DFT results

ReSiB2P3 [P63mc]; DFT-r2SCAN; mass density: 5.77 g cm⁻³; energy relative to competing phases: 90 meV atom⁻¹; cohesive energy (E_coh): 5.34 eV atom⁻¹
YPtAl [Pnma]; DFT-r2SCAN; mass density: 8.78 g cm⁻³; energy relative to competing phases: -71 meV atom⁻¹; cohesive energy (E_coh): 5.71 eV atom⁻¹; electronic DOS g(EF): 0.47 per eV per atom
SrSbS3 [Cc]; r²SCAN+rVV10; mass density: 3.62 g cm⁻³; cohesive energy (E_coh): 3.91 eV atom⁻¹
KBaScGe2O7 [Cc]; DFT-r2SCAN; mass density: 4.61 g cm⁻³; energy relative to competing phases: -3 meV atom⁻¹; cohesive energy (E_coh): 5.46 eV atom⁻¹
Mg4Ga3B6 [R-3m]; DFT-r2SCAN; mass density: 3.92 g cm⁻³; cohesive energy (E_coh): 4.16 eV atom⁻¹; electronic DOS g(EF): 0.265 per eV per atom
Ba2InO3Cl [P4/nmm]; r²SCAN+rVV10; mass density: 5.90 g cm⁻³; energy relative to competing phases: -31 meV atom⁻¹; cohesive energy (E_coh): 5.08 eV atom⁻¹
HAsO2 [Cmm2]; DFT-r2SCAN; mass density: 3.53 g cm⁻³; energy relative to competing phases: 35 meV atom⁻¹; cohesive energy (E_coh): 3.87 eV atom⁻¹
Ta2CTe2 [P-3m1]; DFT-r2SCAN; mass density: 10.21 g cm⁻³; energy relative to competing phases: 2 meV atom⁻¹; cohesive energy (E_coh): 6.15 eV atom⁻¹; electronic DOS g(EF): 0.19 per eV per atom
KNaMoO4 [Fdd2]; DFT-PBEsol; mass density: 3.17 g cm⁻³
PrMg2 [P4/nmm]; DFT-r2SCAN; mass density: 3.85 g cm⁻³; energy relative to competing phases: 10 meV atom⁻¹; electronic DOS g(EF): 0.53 per eV per atom
Th2AsTe2 [Cmcm]; DFT-r2SCAN; mass density: 8.30 g cm⁻³; cohesive energy (E_coh): 5.25 eV atom⁻¹; electronic DOS g(EF): 0.283 per eV per atom
Cu2ZnSiSe4 [Pnma]; r²SCAN+rVV10; mass density: 5.25 g cm⁻³; energy relative to competing phases: 33 meV atom⁻¹; cohesive energy (E_coh): 3.64 eV atom⁻¹; vs lab value: Cu2ZnSiSe4 (Pmn21): density 5.25 g/cm³